surface reaction CH3CH2CH(a) → CH3CH2C(a) + H(a) on the N termination of ε-TaN(10-11) / r²SCAN+rVV10//rev-vdW-DF2 (remark: not checked against measurements) / ΔE of reaction with adsorbates at infinite separation: -0.78 eV
CH3CH2CH2CH2(a) → CH3CH2CH2CH(a) + H(a) on the (110) face of CsCl-prototype RuSi terminated by both Ru and Si / r²SCAN+rVV10//rev-vdW-DF2 (remark: not checked against measurements) / ΔE of reaction with adsorbates at infinite separation: 0.43 eV
dissociation of adsorbed SiHCl3 into adsorbed SiCl3 and an adsorbed H atom on Si-terminated MnP-type RhSi(011) (axes b < a < c) / RPBE//rev-vdW-DF2 (remark: not checked against measurements) / ΔE of reaction with adsorbates at infinite separation: -0.59 eV
Ni(CH2CHCH2)2(ads) → Ni(CH2CHCH2)(ads) + CH2CHCH2(ads) on δ-Ni2Si(100) with Ni termination, axes b < a < c / optB88-vdW//rev-vdW-DF2 (remark: this method puts whole depositions too far uphill) / ΔE of reaction with adsorbates at infinite separation: -0.54 eV
conversion of SiO* to O* + Si* on an IrSi(011) slab with Si termination (bulk axes b < a < c) / RPBE//rev-vdW-DF2 (remark: not checked against measurements) / ΔE of reaction with adsorbates at infinite separation: 1.26 eV
CH2C(O)O(a) → CH2(a) + CO2(a) on the cobalt (0001) surface / optB88-vdW//rev-vdW-DF2 (remark: not checked against measurements) / ΔE of reaction with adsorbates at infinite separation: 0.31 eV
MoF5(ads) → MoF4(ads) + F(ads) on Si-terminated Mo5Si3(110) / optB88-vdW//rev-vdW-DF2 (remark: this method puts whole depositions too far uphill) / ΔE of reaction with adsorbates at infinite separation: -0.16 eV
splitting of adsorbed CHNH2 into adsorbed CHNH and one hydrogen adatom on the silicon-terminated (10-11) plane of hexagonal MoSi2 / optB88-vdW//rev-vdW-DF2 (remark: not checked against measurements) / ΔE of reaction with adsorbates at infinite separation: -0.69 eV
reaction Ir(CH2CHCH2)* + H* → Ir* + CH3CHCH2* on Ir(111) / optB88-vdW//rev-vdW-DF2 (remark: this method puts whole depositions too far uphill) / ΔE of reaction with adsorbates at infinite separation: 0.86 eV
dissociation of adsorbed AlClF2 into adsorbed AlClF and F on the Al/Ni-terminated NiAl(110) surface / RPBE//rev-vdW-DF2 (remark: this method puts whole depositions too far uphill) / ΔE of reaction with adsorbates at infinite separation: 0.60 eV
reaction Al(N(CH3)2)2(EtCp)* → Al(N(CH3)2)(EtCp)* + N(CH3)2* on Al/Ir-terminated IrAl(110) / rev-vdW-DF2 (remark: this method puts whole depositions too far uphill) / ΔE of reaction with adsorbates at infinite separation: -0.01 eV
reaction RuO(dmbd)* → Ru(dmbd)* + O* on Ru(0001), dmbd: 2,3-dimethylbutadiene / optB88-vdW//rev-vdW-DF2 (remark: this method puts whole depositions too far uphill) / ΔE of reaction with adsorbates at infinite separation: -0.59 eV
the reaction AlH(iPr-amd)* → Al(iPr-amd)* + H* on Al-terminated θ-CuAl2(001), iPr-amd: N,N'-diisopropylacetamidinate / RPBE//rev-vdW-DF2 (remark: this method puts whole depositions too far uphill) / ΔE of reaction with adsorbates at infinite separation: 0.35 eV
hydrogen-covered AlN(0001), reaction GaCl3(g) + H* → GaCl2* + HCl(g) (exchange with a surface group; the molecule's Cl atom bonds to the surface group's H atom, and the rest of the molecule stays on the surface) at a surface Al atom, 0.75 ML H coverage, 1.00 nm² surface cell / RPBE//r²SCAN+rVV10 (remark: not checked against measurements; other bonds change too) / reaction energy ΔE, separated reactants → separated products: -0.92 eV / reaction energy to the adsorbed product state, referenced to the separated reactants, before desorption: -0.81 eV / desorption energy of the gaseous product: -0.11 eV
CH3NC(CH3)NCH2* dissociation into CH3CNCH2* and CH3N* on the Ni/Si-terminated NiSi(111) surface / rev-vdW-DF2 (remark: not checked against measurements) / ΔE of reaction with adsorbates at infinite separation: -0.27 eV
the reaction CH3C(CH2)NH2* → CH2C(CH2)NH2* + H* on Si-terminated NiSi2(111) / rev-vdW-DF2 (remark: not checked against measurements) / ΔE of reaction with adsorbates at infinite separation: -0.27 eV
amorphous TiO2, reaction Ti-O + HF → Ti-F + H-O of one molecule with one Ti-O bond, at one 1.88 Å bond picked for a low transition state, with the attacked Ti bonded to 6 O, and the leaving O to 3 Ti at angles of 94° and 131° to the bond / rev-vdW-DF2 on r²SCAN+rVV10 geometries (remark: the same calculation in r2SCAN+rVV10 missed its lab check on reaction energies; a learned potential made the glass; other bonds change too; the search is unsure in glasses with a metal; the attacked bond doesn't fully break) / Δ_rE relative to the infinitely separated molecule and glass, negative if exoergic: -0.28 eV
GaN(0001), with three Cl for every four top Ga atoms, etch step *GaCl2 + *N + HF(g) + H2O(g) → *GaCl2-F + *N-H + H2O(g) (HF splitting its H-F bond over GaCl2 and N, with H2O as the proton's relay), A = 1.05 nm² per surface cell / ωB97M-V//r²SCAN+rVV10 (remark: not checked against measurements; other bonds change too; the polar slab has an unscreened field; the product isn't quite the equation's) / overall reaction energy, separated reactants to separated products: 0.45 eV / reaction energy to the adsorbed products, referenced to the separated reactants, excluding desorption: -0.53 eV / product desorption energy: 0.98 eV
methyl-terminated OSG (SiCOH) with Me/Si = 1.0 (Si22C22O33H66 cell), reaction Si-CH3 + HCl → Si-Cl + CH4 of one molecule with one Si-CH3 bond, single site chosen for a low-energy product: bond length 1.85 Å, Si under attack with 2 O and 2 C neighbors, departing C with 3 H and 1 Si neighbors and angles to the bond of 110°, 111° and 112° / r²SCAN on r²SCAN+rVV10 geometries (remark: the same calculation in r2SCAN+rVV10 missed its lab check on reaction energies; the glass is a bond-switching model) / reaction energy (relative to the gas-phase molecule and pristine glass, by-product in the gas phase, negative if exothermic): -1.25 eV
otherwise hydrogen-terminated Si(110) surface, reaction CH3* + H* → CH4(g) (recombinative desorption) at two bonded surface atoms (Si-CH3 and Ge-H), lateral cell area of 1.25 nm² / HSE06-D3(BJ)//r²SCAN+rVV10 with a CCSD(T) cluster correction (remark: not checked against measurements) / net reaction energy to the desorbed, separated products: 1.56 eV / E_rxn, adsorbed final state, no desorption: 1.39 eV / desorption energy of the gaseous product: 0.17 eV
the reaction Al(CH3CH(CH2)CH3)3I* → Al(CH3CH(CH2)CH3)3* + I* on Al/Sc-terminated Al3Sc(111) / optB88-vdW//rev-vdW-DF2 (remark: this method puts whole depositions too far uphill; an adsorbate has partly split) / ΔE of reaction with adsorbates at infinite separation: -0.33 eV
Mo(110) (clean surface), reaction [O]* + Mo(NtBu)2(NMe2)2 → NMe2* + [O]Mo(NtBu)2(NMe2) (Mo(NtBu)2(NMe2)2 = bis(tert-butylimido)bis(dimethylamido)molybdenum) at a full inhibitor layer of acetic acid (bound by AcOH → C2H3O* + O* + ½ H2; 3.9 per nm²), slab cell with a surface area of 1.54 nm² / r²SCAN+rVV10 (remark: not checked against measurements) / overall reaction energy, separated reactants to separated products: 2.66 eV
amorphous Ta2O5 with 4.7×10¹⁴ OH/cm², reaction [C2H3O2]* + MoO2Cl2 → Cl* + [C2H3O2]MoO2Cl* at a full inhibitor layer of acetic acid (bound by AcOH + OH* → C2H3O2* + H2O; 3.9 per nm²), slab cell with a surface area of 1.27 nm² / rev-vdW-DF2//r²SCAN+rVV10 (remark: not checked against measurements; in the adsorbed product the ligand only bridges to the surface; one patch of a glass that a learned potential made; the reference layer relaxed to a lower form; the slab has a lower form) / E(adsorbed products) − E(separated reactants): -0.50 eV
dissociation of adsorbed Ti(NH3)Cl4 into adsorbed Ti(NH3)Cl3 and Cl on the N/Ti-terminated TiN(100) surface / optB88-vdW//rev-vdW-DF2 (remark: this method puts whole depositions too far uphill) / ΔE of reaction with adsorbates at infinite separation: 0.76 eV
the reaction Si(CH3)2(N(C(CH3)(NCH3))(CH3))* → Me-amd* + Si(CH3)2* on Ni(111), Me-amd: N,N'-dimethylacetamidinate / rev-vdW-DF2 (remark: not checked against measurements) / ΔE of reaction with adsorbates at infinite separation: 0.04 eV
the reaction WO2I2* → WO2I* + I* on Si-terminated tetragonal WSi2(112) / r²SCAN+rVV10//rev-vdW-DF2 (remark: this method puts whole depositions too far uphill; the surface itself rearranges) / ΔE of reaction with adsorbates at infinite separation: -1.20 eV
the reaction Al(CH3CH(CH2)CH3)2(CH2CHCH2)* → Al(CH3CH(CH2)CH3)2* + CH2CHCH2* on Al/Co-terminated CoAl(110) / r²SCAN+rVV10//rev-vdW-DF2 (remark: this method puts whole depositions too far uphill; a bond is so stretched that an adsorbate may be little more than its pieces; the program warned about an electronic state; the slab's lower magnetic state isn't used) / ΔE of reaction with adsorbates at infinite separation: -0.26 eV
O2(ads) → 2 O(ads) on Cp-covered Rh(111) (1.3 Cp nm⁻²), lateral cell area: 1.57 nm² / rev-vdW-DF2 (remark: not checked against measurements) / ΔE of reaction with adsorbates at infinite separation: -2.60 eV
amorphous Al2O3 with 7.2 OH per nm², etch step *Al + *OH + HF(g) + HF(g) → *Al-F + HF(g) + H2O(g) (HF turning OH into H2O, with a second HF as the proton's relay), 1.11 nm² cell / rev-vdW-DF2//r²SCAN+rVV10 (remark: not checked against measurements; one patch of a glass that a learned potential made; the surface is metastable, as it has a lower form) / overall reaction energy, separated reactants to separated products: -0.63 eV / minimum ΔE_rxn over the sites sampled (separated reactants → separated products): -0.68 eV / reaction energy to the adsorbed products, referenced to the separated reactants, excluding desorption: -1.58 eV / co-desorption energy of the two gaseous products: 0.96 eV
a-Si:H with 10 at.% H (H12Si108 model), reaction Si-Si + NH3 → Si-NH2 + H-Si of one molecule with one Si-Si bond, attack on Si bonded to 4 Si at one representative 2.33 Å bond, displacing Si bonded to 4 Si at 98°, 99° and 102° to the breaking bond / r²SCAN on r²SCAN+rVV10 geometries (remark: the same calculation in r2SCAN+rVV10 missed its lab check on reaction energies; a learned potential made the glass; other bonds change too; some cells of the glass have a lower form) / Δ_rE relative to the infinitely separated molecule and glass, negative if exoergic: 1.68 eV
Al(CH3)2Cl* dissociation to Al(CH3)Cl* + CH3* on RuAl(100)-Al / rev-vdW-DF2 (remark: this method puts whole depositions too far uphill) / ΔE of reaction with adsorbates at infinite separation: 0.43 eV
the reaction AlFI2* → AlFI* + I* on Al-terminated Al3Ti(110) / rev-vdW-DF2 (remark: this method puts whole depositions too far uphill) / ΔE of reaction with adsorbates at infinite separation: 0.17 eV